First-principles data

| Crystal | Symmetry | System | Functional | Result |
|---|---|---|---|---|
| Ag2Cu4NiPt | #123 | -1.2% (001) biaxial strain | PET-OMAD-S (machine-learned potential) | energy relative to the unstrained cell 0.864 meV/atom; mean in-plane stress, positive in tension -0.804 GPa |
| Ge2NiPd | #31 | -2.4% biaxial strain parallel to (010), zero out-of-plane strain | MACE-MPA-0 (machine-learned potential) | energy relative to the unstrained cell 14.57 meV/atom; mean in-plane stress, positive in tension -6.912 GPa |
| ordered Ta0.5Nb0.5C | #174 | -0.8% (0001) biaxial strain | PET-MAD-S 1.6 (machine-learned potential) | energy relative to the unstrained cell 2.808 meV/atom; mean in-plane stress, positive in tension -4.637 GPa |
| Si2GeSn | Cm | -0.5% biaxial strain in the (001) plane | SevenNet-0 (machine-learned potential) | energy relative to the unstrained cell 0.362 meV/atom; mean in-plane stress, positive in tension -0.481 GPa |
| B1 gallium nitride | - | -4.5% (001) biaxial strain | DFT (PBE) | energy relative to the unstrained cell 48.39 meV/atom; mean in-plane stress, positive in tension -19.41 GPa |
| BaGe3O9Sr2 | #123 | +4.5% biaxial strain parallel to (110), zero out-of-plane strain | rigid-ion Morse (force field) | energy relative to the unstrained cell 60.67 meV/atom; mean in-plane stress, positive in tension 16.83 GPa |
| ordered Ge0.75Si0.25 | #156 | +0.75% (0001) biaxial strain | rSCAN | energy relative to the unstrained cell 1.499 meV/atom; mean in-plane stress, positive in tension 1.452 GPa |
| GaTe | - | sheet, +4% uniaxial strain in its plane, at right angles to a shortest lattice vector | MACE-MPA-0+D3(BJ) (machine-learned potential) | energy relative to the unstrained cell 6.258 meV/atom; uniaxial stress, positive in tension 1.239 N/m |